Within r²SCAN, a vanadium dopant on a manganese site in β-Mn3Al9Si (site fraction 1/6) is found to have a cell length a of 7.478 angstrom, a lattice constant c of 7.744 angstrom, a mean dopant-site bond length (CN = 12) of 2.607 angstrom and a per-atom volume change ΔV/V_0 of 1.322 %.

Within AM05, Ta2Cr3Fe in R-3m is found to have a computed VBM–CBM gap of 0.0 eV.

a (100)-oriented Ga3NAsSb surface in Imm2 (7.5-Å-thick slab) was studied in r²SCAN, where its electronic DOS in a window of about ±0.2 eV centered on the Fermi energy equals 0.128 states/eV per atom.

Within r²SCAN, a (001)-oriented HfTiN2 surface in I4_1/amd (6.5-Å-thick slab) is found to have a mean NN distance of 2.133 angstrom, a film thickness (nucleus to nucleus) of 4.538 angstrom and a shortest nearest-neighbor distance of 2.052 angstrom.